DFT results

## Sr2AuRhO6 in C2/m
r2SCAN meta-GGA results
avg. Bader charge (Sr): 1.63 e
avg. Bader charge (Au): 1.11 e
avg. Bader charge (Rh): 1.81 e
avg. Bader charge (O): -1.03 e

## SrLa11 in P6/mmm
r2SCAN meta-GGA results
avg. Bader charge (Sr): 0.99 e
avg. Bader charge (La): -0.09 e

## Al20Ti2Pr in No. 227
r2SCAN meta-GGA results
avg. Bader charge (Pr): 1.20 e
avg. Bader charge (Ti): 0.74 e
avg. Bader charge (Al): -0.13 e

## C4H8N6 in No. 14
r2SCAN+rVV10 results
avg. Bader charge (C): 0.57 e
avg. Bader charge (H): 0.17 e
avg. Bader charge (N): -0.61 e

## Pu2YK3O9 in No. 5
r2SCAN+U results
avg. Bader charge (K): 0.85 e
avg. Bader charge (Y): 2.24 e
avg. Bader charge (Pu): 2.68 e
avg. Bader charge (O): -1.13 e

## Pt2CaBa2 in No. 71
r2SCAN meta-GGA results
avg. Bader charge (Ba): 1.09 e
avg. Bader charge (Ca): 1.24 e
avg. Bader charge (Pt): -1.71 e

## AgTl2ICl4 in No. 10
r2SCAN+rVV10 results
avg. Bader charge (Tl): 0.77 e
avg. Bader charge (Ag): 0.53 e
avg. Bader charge (I): 0.33 e
avg. Bader charge (Cl): -0.60 e

## RhMgLa in No. 62
r2SCAN meta-GGA results
avg. Bader charge (La): 1.23 e
avg. Bader charge (Mg): 1.35 e
avg. Bader charge (Rh): -2.58 e

## ScPSe3 in No. 148
r2SCAN+rVV10 results
avg. Bader charge (Sc): 1.70 e
avg. Bader charge (P): 0.33 e
avg. Bader charge (Se): -0.68 e

## Sn2Au2Sr in No. 129
r2SCAN meta-GGA results
avg. Bader charge (Sr): 1.46 e
avg. Bader charge (Au): -1.03 e
avg. Bader charge (Sn): 0.30 e

## InZn8Pd4 in No. 25
r2SCAN meta-GGA results
avg. Bader charge (Pd): -0.58 e
avg. Bader charge (Zn): 0.25 e
avg. Bader charge (In): 0.29 e

## ScCmO4 in No. 123
r2SCAN meta-GGA results
avg. Bader charge (Sc): 2.15 e
average QTAIM charge on Cm: 2.39 e
avg. Bader charge (O): -1.14 e

## Sn2SrBa3 in No. 72
r2SCAN meta-GGA results
avg. Bader charge (Ba): 1.13 e
avg. Bader charge (Sr): 1.23 e
avg. Bader charge (Sn): -2.30 e

## Al2Y7Te2 in No. 44
r2SCAN meta-GGA results
avg. Bader charge (Y): 1.23 e
avg. Bader charge (Al): -2.58 e
avg. Bader charge (Te): -1.73 e

## NiLaSi in No. 194
r2SCAN meta-GGA results
avg. Bader charge (La): 1.49 e
avg. Bader charge (Ni): -0.79 e
avg. Bader charge (Si): -0.71 e

## Os2YK3O9 in No. 164
r2SCAN meta-GGA results
avg. Bader charge (K): 0.85 e
avg. Bader charge (Y): 2.22 e
avg. Bader charge (Os): 2.56 e
avg. Bader charge (O): -1.10 e

## Rb2AlNp3O12 in C2/m
r2SCAN+U results
avg. Bader charge (Rb): 0.92 e
avg. Bader charge (Al): 2.60 e
avg. Bader charge (Np): 2.91 e
avg. Bader charge (O): -1.10 e

## AlZn11Mg17 in No. 8
r2SCAN meta-GGA results
avg. Bader charge (Mg): 1.40 e
avg. Bader charge (Zn): -2.01 e
avg. Bader charge (Al): -1.67 e

## Li3TeSe3Cl in No. 160
r2SCAN+rVV10 results
avg. Bader charge (Li): 0.89 e
avg. Bader charge (Te): 0.81 e
avg. Bader charge (Se): -0.86 e
avg. Bader charge (Cl): -0.89 e

## Zr3Sc2C4 in No. 12
r2SCAN meta-GGA results
avg. Bader charge (Sc): 1.60 e
avg. Bader charge (Zr): 1.79 e
avg. Bader charge (C): -2.14 e

## UNa2Cl6 in No. 136
r2SCAN+U results
avg. Bader charge (Na): 0.89 e
avg. Bader charge (U): 2.46 e
avg. Bader charge (Cl): -0.71 e

## Cd4GeSe6 in Cc
r2SCAN+rVV10 results
avg. Bader charge (Cd): 0.84 e
avg. Bader charge (Ge): 1.05 e
avg. Bader charge (Se): -0.73 e

## MnPt2Zn in I4/mmm
r2SCAN meta-GGA results
avg. Bader charge (Mn): 1.03 e
avg. Bader charge (Pt): -0.81 e
avg. Bader charge (Zn): 0.59 e

## C34H30N2NiO12 in No. 2
r2SCAN+rVV10 results
avg. Bader charge (N): -1.31 e
avg. Bader charge (H): 0.27 e
avg. Bader charge (Ni): 1.34 e
avg. Bader charge (C): 0.25 e
avg. Bader charge (O): -1.26 e